Simulation summary

formula  case  method  remark  E$_{FS}$^seg, bulk NiSi interstitial site to NiSi fracture surface (negative if bound) [eV]
interstitial B at the coincidence interface of Pnma NiSi(010) with Ta-terminated WC-type TaN(0001)  one solute atom per 1.42 nm², matched at 5:19 surface cells, rotated by 7.4°, TaN strained by 3.5% and -3%  r2SCAN  not checked against measurements; an idealized interface, with no sites tried inside the TaN; the host has moments that may be an artifact; the conductor would break within itself first  -2.30